Calculated properties

Q: What does HSE06-D3(BJ) on r2SCAN+rVV10 geometries give for H2S/h-BN (single molecule, free-standing monolayer, vacancy of one N and its three neighbours, 6 rim atoms replaced by O) (TS geometry for crossing the membrane)?
A: The computed band gap at Γ for a periodic sheet of 68 atoms is 4.02 eV.

Q: What does r2SCAN+rVV10 give for the reaction O-H* + O-HfCl3* → (O)2HfCl2* + HCl (later ligand exchange; following O-H* + HfCl4 → O-HfCl3* + HCl; the grafted Hf is bonded to one O and one OH of the surface) on OH-terminated amorphous SiO2 (4.1 OH/nm²) (surface supercell of 1.45 nm²) (remark: one patch of a glass that a learned potential made)?
A: The Bader charge of the reacting Hf atom at the transition state is 2.57 e and the Bader charge of the reacting Cl atom at the transition state is -0.33 e.

Task: estimate the r2SCAN result for Bi on Pb's site in Pb2ZrTiO6 (R3m) (on the 3a site with 9 O neighbours at a mean 2.77 Å) (remark: this charge state isn't settled).
Answer: r_min(Bi–O), charge state q = -1 2.27 Å and distance of the Bi atom from the lattice site, charge -1 0.27 Å

Task: estimate the r2SCAN result for wurtzite AlN with 12.5% Zn and 4.17% W on the cation sublattice (fully relaxed, single Al40Zn6W2N48 SQS, single domain) (remark: not checked against measurements).
Answer: piezoelectric stress constant e33 1.49 C/m², piezoelectric stress constant e31 -0.53 C/m², piezoelectric stress constant e15 -0.27 C/m² and e31,f -1.02 C/m²

Task: estimate the HSE06 result for O vacancy in amorphous In–Ga–Zn–O with a cation ratio In:Ga:Zn of 5:1:3 (mean across 4 O positions with 2 In/1 Ga/1 Zn coordination) (remark: a learned potential made the glass; not checked against measurements; the RPA puts such levels lower in energy; leaves out sites that trap nothing; some of its traps are shallow in r2SCAN, and may ionise in a larger cell).
Answer: energy separation E_C − E_T for the +2/0 transition, each charge state having made any downhill hop -0.57 eV

Q: What does DD-r2SCAN give for a Sn_Ga-F_i pair in InGaZnO4 (P2/m) (ordered cation distribution, stable (not metastable) configuration for each charge state) (remark: the supercell may bias an open shell's anisotropy; not checked against measurements)?
A: The strain derivative of the defect formation energy, dE_f/dε, for biaxial tension in the (001) plane, q = +1, E_F at the VBM is -170 meV/% and the strain derivative of the defect formation energy under uniaxial tension along [100], charge state +1, Fermi level at the VBM is -58 meV/%.

Task: estimate the transition-state theory on ωB97M-V//r2SCAN+rVV10 result for the reaction N-H* + Ru(EtCp)(dmpd) → N-Ru(EtCp)* + Hdmpd (Ru(EtCp)(dmpd) = (2,4-dimethylpentadienyl)(ethylcyclopentadienyl)ruthenium) on amorphous Si3N4 surface with 4.3 NH2 nm⁻² and 4.3 NH nm⁻² (A = 1.16 nm², P = 10 Pa) (remark: r2SCAN+rVV10 missed its lab check on sticking probabilities; crowded by its periodic images; its edge-sharing tetrahedra may be unusually reactive; one patch of a glass that a learned potential made; the saddle may be that of another motion; the slab has a lower form).
Answer: Arrhenius activation energy of the reaction from the adsorbed state at 250 °C 1.56 eV, base-10 logarithm of the unimolecular rate constant from the adsorbed state in s⁻¹ at 250 °C -1.5, log10 k_r (reverse reaction, k_r in s⁻¹) at 250 °C 7.5 and lg(r_f / s⁻¹) per site, reverse reaction excluded, T = 250 °C -6.0

Q: What does optB88-vdW//rev-vdW-DF2 give for ligand dissociation MoO(acac)* → acac* + MoO* on the (110) facet of Mo (acac: acetylacetonate) (remark: the same calculation in rev-vdW-DF2 missed its lab check; the barrier may be far too high, as the path may not begin at the reactant's lowest pose)?
A: The activation barrier relative to the adsorbed reactant is 0.91 eV.

Task: estimate the optB88-vdW//r2SCAN+rVV10 result for an inhibitor layer of pivalic acid (bound by tBuCOOH + OH* → C5H9O2* + H2O) on amorphous HfO2 with 6.7 OH per nm² (1.19 nm² cell) (remark: r2SCAN+rVV10 missed its lab check on layers' densities and losses; one patch of a glass that a learned potential made).
Answer: saturation coverage, until sites run out or further molecules gain over 1.0 eV less than the first 3.3 molecules per nm²

Q: What does scalar-relativistic r2SCAN give for an isolated pair of neutral Si and In atoms (lowest electronic state found, positive if the In end is positive)?
A: The permanent dipole moment (PDM) at R = 2 Å is 0.78 D and the permanent dipole moment (PDM) at R = 2.2 Å is 1.04 D.

Task: estimate the HSE06-D3(BJ)//r2SCAN+rVV10 result for the reaction Co(acac)* + Hacac(g) → Co(acac)2* + H* (on O) at a top Co atom (originally bonded to 5 O) on CoO(100) at zero adsorbate coverage (cell area 1.42 nm²) (remark: not checked against measurements).
Answer: reaction energy of the ligand's uptake -1.35 eV

Q: What does rev-vdW-DF2 give for Ti(NH3)Cp2 adsorbed on N/Ti-terminated TiN(100) (remark: this method missed its lab check)?
A: The formation energy ΔE_f with respect to solid titanium and gaseous CH4, NH3 and H2 is 8.94 eV.

Q: What does r2SCAN+rVV10 on rescaled rev-vdW-DF2 geometries give for Hf replacing one Si atom in the outermost atomic layer of the Si-terminated (112) surface of tetragonal WSi2 (remark: the same calculation in rev-vdW-DF2 missed its lab check on pure metals)?
A: The Hf-for-Si substitution energy vs. solid hafnium and silicon is -0.16 eV and the ΔE_seg (this site minus the equivalent site at 4.4 Å depth) is -1.44 eV.

Task: estimate the RPBE//rev-vdW-DF2 result for N2* dissociation to 2 N* on NH/Ru(0001) at a coverage of 5.9 NH/nm² (A = 1.02 nm²) (remark: not checked against measurements).
Answer: reaction energy with each species adsorbed separately -0.42 eV

Q: What does RPBE//r2SCAN+rVV10 give for the etch step *ZrF4 + HF(g) → *ZrF4-F + H (on 1 O) (HF splitting its H-F bond) on fluorinated monoclinic ZrO2(-111), with 18.0 F per nm² (at a site with one Zr that starts bonded to O at 1.97, O at 1.99, O at 2.24, F at 2.02, F at 2.07, F at 2.16 and F at 2.36 Å, 1.33 nm² cell) (remark: not checked against measurements; the surface is metastable, as it has a lower form)?
A: The pre-reaction adsorption energy (negative = favorable) is -0.01 eV.

Q: What does r2SCAN with HSE06 band edges give for P on O's site in tetragonal PbTiO3 (P4mm) (on the 1b site with 1 Ti neighbours at a mean 1.76 Å, in the growth that favours it most, with chemical potentials relative to the elements of -2.64 eV for P and -2.69 eV for O) (remark: an unsure finite-size correction; not checked against measurements)?
A: The formation energy at the VBM for charge state +5 is -2.04 eV.

Task: estimate the ωB97M-V//ωB97X-D3(BJ) result for the gas-phase dissociative electron attachment e⁻ + Pd(hfac)2 → Pd(hfac) + hfac⁻ (hfac: hexafluoroacetylacetonato) (remark: not checked against measurements).
Answer: minimum energy thermochemically required for the reaction at 0 K -0.68 eV

Q: What does optB88-vdW//rev-vdW-DF2 give for IrO* → Ir* + O* on Ir(111) (remark: this method puts whole depositions too far uphill)?
A: The reaction energy with each species adsorbed separately is 0.98 eV.

Task: estimate the HSE06 result for an N atom (bonded to 3 Si at 1.71 to 1.76 Å; 2.6 Å from the defect's centre; 0.1 Å into the amorphous Si3N4 from the interface) at an N dangling bond (backed by two Si) with O in place of the N (charge 0; 0.6 Å into the amorphous Si3N4 from the interface) in a stack of Si3N4 on (001)-oriented Si (remark: one small model of the interface).
Answer: nitrogen partial atomic charge (IAO scheme, ground state) -1.08 e

Q: What does rev-vdW-DF2 give for the reaction cyclo[C(CHCH2)CHCHCHCH]* → cyclo[C(CCH2)CHCHCHCH]* + H* on Ni-terminated δ-Ni2Si(100) (axes b < a < c) (remark: not checked against measurements)?
A: The reaction energy with each species adsorbed separately is 0.89 eV.

Q: What does r2SCAN+rVV10 give for an F atom (in C2H6FSi; bonded to Si, and to Ru of the surface) of reacted SiMe3F (split into C2H6FSi (on Ru) and CH3 (on Ru)) on RuAl(110) (clean surface) (1.00 nm⁻² coverage) (remark: other products may be lower)?
A: The d_F-Si is 1.69 Å, the adsorbate–surface F–Ru bond length is 2.26 Å and the height z (z = 0 at the top heavy atom of the adsorbate-free surface) is 2.3 Å.

Task: estimate the r2SCAN+rVV10 result for a stack of α-In2Se3-type In2S3 (fourfold side up), α-In2Se3-type In2S3 (fourfold side down) and α-In2Se3-type In2S3 (fourfold side down) (bottom to top) in AcBbA BcCaB CaAbC stacking (site order: bottom to top, uppercase = anion) (remark: not checked against measurements; rough, as the gap is nearly or fully closed).
Answer: mean on-site electrostatic potential of layer 2 with respect to that of layer 1 (layers labeled from the bottom) 108.1 mV, upward e⁻ transfer (layer 1 → layer 2) -1.74 ×10¹² cm⁻², mean on-site electrostatic potential of layer 3 with respect to that of layer 2 (layers labeled from the bottom) -1436.5 mV and upward e⁻ transfer (layer 2 → layer 3) -5.02 ×10¹² cm⁻²

Q: What does HSE06 ΔSCF on r2SCAN geometries give for the O atom (of those within 4 Å) whose 1s level changes most at an O vacancy holding one H (charge -1; with two electrons trapped on metals) in non-crystalline In–Ga–Zn oxide with [In]:[Ga]:[Zn] = 2:1:1 (remark: not checked against measurements; a learned potential made the glass; most sites may ionize in a larger cell; some sites aren't minima in HSE06; some sites include a lasting rearrangement of the glass; most sites are probably less stable than at charge +1)?
A: The O 1s binding energy shift scatter (1σ, 17 sites) is 0.51 eV.

Q: What does CCSD(T)//ωB97X-D3(BJ) give for ion-pair production in the gas phase (e + VI3 → VI2⁺ + I⁻ + e) (remark: not checked against measurements; some of this molecule's thresholds have a large triples correction; spin-contaminated)?
A: The minimum energy thermochemically required for the reaction at 0 K is 7.68 eV.

Q: What does optB88-vdW//rev-vdW-DF2 give for an adlayer of cod on Si-terminated IrSi(011) (axes b < a < c) (1.57 nm² cell, cod: 1,5-cyclooctadiene) (remark: not checked against measurements)?
A: The mean energy of adsorption per adsorbed species at 0.6 nm⁻² (more negative = stronger binding, zero = unbound) is -1.67 eV, the mean energy of adsorption per adsorbed species at 1.3 nm⁻² (more negative = stronger binding, zero = unbound) is -1.71 eV, the mean energy of adsorption per adsorbed species at 1.9 nm⁻² (more negative = stronger binding, zero = unbound) is -1.75 eV, the mean energy of adsorption per adsorbed species at 2.5 nm⁻² (more negative = stronger binding, zero = unbound) is -1.77 eV, the mean energy of adsorption per adsorbed species at 3.2 nm⁻² (more negative = stronger binding, zero = unbound) is -1.39 eV and the mean energy of adsorption per adsorbed species at 3.8 nm⁻² (more negative = stronger binding, zero = unbound) is -1.12 eV.

Q: What does PBE0-D3(BJ)//ωB97X-D3(BJ) give for the gas-phase dissociative ionization e⁻ + Rh(Me-amd)(C2H4)2 → Rh(C2H4)2⁺ + Me-amd + 2 e⁻ (Me-amd: N,N'-dimethylacetamidinato) (remark: not checked against measurements; a ground state's spin is unsure)?
A: The minimum energy thermochemically required for the reaction at 0 K is 10.01 eV.

Task: estimate the optB88-vdW//r2SCAN+rVV10 result for the reaction O-H* + HfCpCl3 → O-Hf(C5H5)Cl2* + HCl (HfCpCl3 = trichloro(cyclopentadienyl)hafnium) on Cu2O(100) with 5.6 bridging OH per nm² (a model of copper's native oxide) (1.43 nm² cell) (remark: not checked against measurements).
Answer: reaction energy to the adsorbed products, relative to the separated reactants -0.86 eV, ΔE, separated reactants → separated products -0.66 eV and energy of desorption of the volatile product 0.20 eV

Q: What does r2SCAN + a wind-force scattering model give for the jump of one solute Ru atom into a neighboring Nb vacancy in Nb (Im-3m) (migration path of 2.86 Å, initial-to-final site vector (0.5, 0.5, 0.5) in crystal coordinates) (remark: this method missed its lab check; its sign is often wrong in transition metals)?
A: The electron-wind coefficient K = Z*_wind ρ for current along the jump (negative for a push along the electron flow) is 102 μΩ-cm.

Q: What does CCSD(T)//ωB97X-D3(BJ) give for the gas-phase dissociative electron attachment e⁻ + AlMe2(tBu) → AlMe(tBu) + CH3⁻ (remark: not checked against measurements)?
A: The minimum energy thermochemically required for the reaction at 0 K is 3.45 eV.

Q: What does r2SCAN-D4//ωB97X-D3(BJ) give for the gas-phase dissociation GeMeCl → GeCl + CH3 (remark: not checked against measurements)?
A: The BDE at 0 K is 2.52 eV.

Task: estimate the LDA result for m-phase ZrO2 (P21/c) with a germanium content of 25% of all cations (relaxed lattice parameters and positions (zero stress), one Zr24Ge8O64 SQS, no configurational averaging) (remark: not checked against measurements; the monoclinic phase is strongly distorted).
Answer: pseudocubic short-axis length 4.988 Å, intermediate-length cell edge in the pseudocubic setting 4.997 Å and longest pseudocubic axis 5.302 Å

Q: What does r2SCAN-D4//ωB97X-D3(BJ) give for the SiH3CH2SiH2⁻ + H dissociation channel of electron attachment to an isolated CH2(SiH3)2 molecule (parent molecule: 1,3-disilapropane) (remark: not checked against measurements)?
A: The minimum energy thermochemically required for the reaction at 0 K is 2.39 eV.